Computed values

formula, space group, method, m_e* [m0]
Pb3SSeTe, P3m1, PBE, 0.14